Simulation summary

We ran mBEEF on ZrNi$_2$Si$_2$ (100) (I4/mmm) (11.2 Å thick) (remark: doubtful: it includes the strain energy of another functional's geometry) and found that its E$_{surf}$ is 2.36 J m-2.